First-principles data

MoOCl4 adsorbed on a full inhibitor layer of butylphosphonic acid (bound by BuPO3H2 → PC4H10O3* + ½ H2; 5.4 per nm²) on bare W(110) (1.48 nm² cell) was studied in rev-vdW-DF2//r2SCAN+rVV10 (remark: not checked against measurements; the adsorbed precursor is ionized, so this holds only at about one per cell), where its E<sub>ads</sub> of the molecule (negative = bound) equals -1.95 eV.

Within r2SCAN+rVV10, H2 adsorbed on a full inhibitor layer of methanesulfonic acid (bound by MeSO3H → CH3SO3* + ½ H2; 5.7 per nm²) on clean Ru(0001) surface (in-plane cell area 1.57 nm²) (remark: this method missed its lab check on layers' densities and losses; the reference surface relaxed to a lower form) is found to have an E<sub>ads</sub> of the molecule (negative = bound) of -0.77 eV.

Within ωB97M-V//r2SCAN+rVV10, tetrakis(dimethylamido)hafnium adsorbed on β-Si3N4(0001) with 6.0 OH and 6.0 NH per nm² (1.50 nm² cell) (remark: not checked against measurements; the slab has a lower form) is found to have an E<sub>ads</sub> of the molecule (negative = bound) of -1.05 eV.

Tricarbonyl(trimethylenemethane)ruthenium adsorbed on a full inhibitor layer of butanethiol (bound by BuSH + OH* → C4H9S* + H2O; 3.8 per nm²) on disordered RuO2 layer on Ru(0001), with 3.8 OH per nm² (a model of ruthenium's native oxide) (1.57 nm² cell) was studied in rev-vdW-DF2//r2SCAN+rVV10 (remark: not checked against measurements; its electronic state is in doubt; one patch of a glass that a learned potential made), where its E<sub>ads</sub> of the molecule (negative = bound) equals -0.53 eV.

H2 adsorbed on a full inhibitor layer of acetylacetone (enol) (bound by Hacac + OH* → C5H7O2* + H2O; 2.0 per nm²) on OH-terminated amorphous TiO<sub>2</sub> (4.1 OH nm⁻²) (in-plane cell area 1.46 nm²) was studied in ωB97M-V//r2SCAN+rVV10 (remark: r2SCAN+rVV10 missed its lab check on layers' densities and losses; one patch of a glass that a learned potential made), where its E<sub>ads</sub> of the molecule (negative = bound) equals -0.16 eV.

Within r2SCAN+rVV10, MoOCl4 adsorbed on a full inhibitor layer of trimethoxy(propyl)silane (bound by Si(nPr)(OMe)3 → SiC5H13O2* + CH2O* + ½ H2; 2.0 per nm²), less one molecule per cell, on bare Mo(110) (1.54 nm² cell) (remark: not checked against measurements) is found to have an E<sub>ads</sub> of the molecule (negative = bound) of -6.86 eV.

FC6H4NH2 adsorbed on amorphous Al2O3 with 7.2 OH per nm² (1.11 nm² cell) was studied in r2SCAN+rVV10 (remark: not checked against measurements; one patch of a glass that a learned potential made; the slab has a lower form), where its E<sub>ads</sub> of the molecule (negative = bound) equals -1.45 eV.

Aniline adsorbed on α-cristobalite SiO2(101) with 4.9 OCH3 per nm² (1.63 nm² cell) was studied in rev-vdW-DF2//r2SCAN+rVV10 (remark: not checked against measurements), where its E<sub>ads</sub> of the molecule (negative = bound) equals -0.56 eV.